Simulation summary

## ZrNi2Ge3 (I4/mmm)
DFT (PBEsol) results
energy of formation: -0.6 eV/atom

## La-Pd-Au-In compound La12PdAuIn4 (P-62m, hexagonal)
HSE06 hybrid DFT results
energy of formation: -0.5 eV/atom